formula & symmetry & case & theory & result \\
\hline
Ni$_{16}$O$_{15}$(OH)$_{2}$ & P$\bar{3}$m1 & - & r2SCAN+U+rVV10 & exfoliation energy 46.0 meV/Å² \\
NbNF2 & P21/c & - & r2SCAN+rVV10 & exfoliation energy 17.3 meV/Å² \\
Sb$_{2}$Se$_{2}$S & R$\bar{3}$m & - & r2SCAN+rVV10 & exfoliation energy 19.5 meV/Å²; depth of a free layer's highest filled level below the vacuum's 5.58 eV; net moment of a free layer 0 μB per nm²; calculated excess of a free layer's least direct gap over its band gap 0.20 eV; calculated excess of a free layer's band gap over the crystal's 0.67 eV \\
MnFe$_{2}$O$_{4}$ & P3m1 & - & r2SCAN+U+rVV10 & exfoliation energy 35.3 meV/Å² \\
CoRhBi$_{2}$ & Pmm2 & - & r2SCAN+rVV10 & exfoliation energy 38.0 meV/Å² \\
2H-NbSe2 & P63/mmc & - & r2SCAN+rVV10 & exfoliation energy 22.6 meV/Å² \\
NiScGa$_{2}$S$_{5}$ & P3m1 & - & r2SCAN+rVV10 & exfoliation energy 19.0 meV/Å² \\
As$_{2}$Te$_{3}$ & R3c & orbitals: As Te & r2SCAN+D4 & exfoliation energy 16.1 meV/Å²; share of As s at the top of a free layer's filled states 0.00 %; share of As p at the top of a free layer's filled states 10 %; share of Te s at the top of a free layer's filled states 0.00 %; share of Te p at the top of a free layer's filled states 88 %; share of As s at the bottom of a free layer's empty states 6 % \\